First-principles data

Task: estimate the PBE0@PBE result for rocksalt strontium selenide.
Answer: computed smallest direct gap 4.497 eV
When SrSe (Fm-3m) is measured, the smallest direct gap is 4.47 eV (NaCl structure, 2 K, at X).

Q: What does GW (G₀W₀@PBE) give for rutile germanium dioxide (+1.6% uniaxial strain along [100], other dimensions held)?
A: The computed smallest direct gap is 2.855 eV.
As measured, unstrained GeO2 (rutile, P42/mnm) has a band gap of 4.6 eV.